DFT results

1. K5Co8S10 [P1]: r2SCAN theoretical least direct gap 0.52 eV